Calculated properties

ScAl2 in Cmmm by r²SCAN => heat of formation -0.46 eV atom⁻¹; vs measured: ScAl2 (Fd-3m): formation enthalpy -141.6 kJ/mol (reaction calorimetry)
Sc4Sb3Se in R-3m by r²SCAN+rVV10 => shear elastic modulus 46 GPa, elastic modulus 115 GPa
PbMg4Ti5O16 in Cm by r²SCANh => mean atomic volume 11.2 Å^3/atom
HfNbNi6 in Pmm2 by r²SCAN => K0 213 GPa
YAl7N8 in Cm, Al-site Ni (Ni_Al) by the study of a defect (r²SCAN, along one configuration coordinate) => full width at half maximum of the defect emission at 300 K 0.53 eV, HR factor of the defect 7.5
ordered BaTe0.5Se1.5 in Immm by r²SCAN+rVV10 => shear elastic modulus 18 GPa, elastic modulus 48 GPa
MnIr2 in I4/mmm by r²SCAN => mean atomic volume 13.8 Å^3/atom
ordered Hg0.5Zn0.5GeSb2 in I-4 by r²SCAN+rVV10 => elongation of the equilibrium morphology 1.03, particle flatness (Wulff model) 1, relative area of the most exposed facet family in the Wulff construction 30 %, area-averaged γ of the equilibrium crystal shape (ECS) 0.59 J m-2, formation energy ΔEf for a 5 nm crystallite 0.174 eV atom⁻¹, sphericity Ψ of the equilibrium particle shape 0.97
CsSb2S4 in P-1 by r²SCAN => heat of formation -0.64 eV atom⁻¹
K2NaInP2 in Ibam by r²SCAN => shear elastic modulus 16 GPa, elastic modulus 39 GPa
Mn5Ga2Si in Cmcm, (0 0 1) surface plane by r²SCAN => surface energy γ 1.44 J m-2
LaPd6Cu6 in Immm, (0 1 3) surface plane by r²SCAN => surface energy γ 1.55 J m-2
Ca2Sn3O8 in R-3m by HSE06 => calculated band gap Eg 4.22 eV
ZnSb2F8 in C2/m by HSE06 => calculated band gap Eg 5.77 eV
ordered Ag2MgGa0.875Al0.125F7 in C2/m by r²SCAN => mass density 5.15 g/cm³, energy relative to the most stable decomposition products 0 meV/atom, cohesive energy Ec 4.10 eV atom⁻¹
Cd2Ru2O7 in Fd-3m, neutral O monovacancy (V_O), O-rich by r²SCAN => defect formation enthalpy ΔHf 2.14 eV